Calculated properties

amorphous phase of InGaZnO4 (270 K/ps quench), Ga atom (bonded to 4 O; 3.54 Å from the defect) at an O vacancy holding one H (charge +1; as H on metal; the missing O was bonded to 2 In, 1 Ga and 1 Zn; nearest metals In at 2.0 Å, Zn at 2.2 Å, In at 2.8 Å, Ga at 3.3 Å and Ga at 3.5 Å) by LAK on r2SCAN geometries (remark: such values missed their lab check; a learned potential made the glass; includes a lasting rearrangement of the glass) => ⁷¹Ga C_Q 18.2 MHz